{"formula": "Ag3PO4", "sg": "Pmn21", "xc": "r2SCAN", "number of 4d electrons per silver atom in filled states": 9.9, "centroid of the occupied Ag 4d PDOS (E_VBM = 0) [eV]": -2.05, "number of 3p electrons per phosphorus atom in filled states": 1.1, "centroid of the occupied P 3p PDOS (E_VBM = 0) [eV]": -6.00, "number of 2p electrons per oxygen atom in filled states": 5.1, "centroid of the occupied O 2p PDOS (E_VBM = 0) [eV]": -3.88}